Fe<sub>2</sub>Co<sub>4</sub>AgSi (R-3m, no. 166); PBEsol; enthalpy of formation -0.08 eV/atom
MoSSe (P-3m1, no. 164); rev-vdW-DF2; enthalpy of formation -0.85 eV/atom
TaNb<sub>5</sub>C<sub>6</sub> (P-6m2, no. 187); PBEsol; enthalpy of formation -0.22 eV/atom
Y2Se3 (R-3m); r2SCAN+rVV10 (remark: doubtful: it includes the strain energy of another functional's geometry); enthalpy of formation -2.12 eV/atom
ordered Mg<sub>0.5</sub>Zn<sub>0.5</sub>O (Cm, no. 8); PBE; enthalpy of formation -2.03 eV/atom
TaWMo<sub>2</sub>C<sub>4</sub> (P-6m2, no. 187); r2SCAN (remark: doubtful: it includes the strain energy of another functional's geometry); enthalpy of formation -0.14 eV/atom
Hf<sub>2</sub>ZrSiO<sub>8</sub> (I-4m2, no. 119); PBEsol; enthalpy of formation -3.27 eV/atom
Ge<sub>2</sub>Sc<sub>2</sub>Se<sub>5</sub> (P-3m1, no. 164); r2SCAN+rVV10 (remark: doubtful: it includes the strain energy of another functional's geometry); enthalpy of formation -1.12 eV/atom
SnPbSi6 (R3m); PET-MAD-S 1.6 (machine-learned potential); enthalpy of formation 0.22 eV/atom
ordered AlTe<sub>0.25</sub>Se<sub>0.5</sub>S<sub>0.25</sub> (P3m1, no. 156); PBE+D3(BJ); enthalpy of formation -0.59 eV/atom
Ge<sub>2</sub>BiGaTe<sub>5</sub> (P3m1, no. 156); rVV10; enthalpy of formation -0.14 eV/atom
Ti<sub>4</sub>CN<sub>2</sub> (I4/mmm, no. 139); vdW-DF-cx (remark: doubtful: it includes the strain energy of another functional's geometry); enthalpy of formation -1.62 eV/atom